Simulation summary

Calculations on a Zn atom (bonded to 5 O; 3.48 Å from the defect) at an O vacancy (charge 0; the missing O was bonded to 2 Ga and 1 Zn; nearest metals Ga at 2.3 Å, Zn at 2.7 Å, Ga at 3.1 Å, Ga at 3.2 Å and Zn at 3.5 Å) in a-InGaZnO4 with HSE06 on r2SCAN geometries (remark: such values missed their lab check; a learned potential made the glass; includes a lasting rearrangement of the glass) yield a ⁶⁷Zn quadrupole coupling constant (C_Q) of 11.1 MHz.
With r2SCAN+rVV10, we obtain for the etch step (*O)2(*S)SiF + CH3F(g) → (*O)2SiF2 + *S(CH3) (CH3F breaking the Si-S back bond; S in place of one of the site's O neighbours) on single-silanol-terminated (101) surface of α-cristobalite SiO2 with a hydroxyl density of 4.9 nm⁻² (1.63 nm² supercell) a pre-reaction highest occupied energy level of the slab with respect to vacuum of -7.27 eV and an E_LUMO − E_vac of the slab before reaction of -1.59 eV.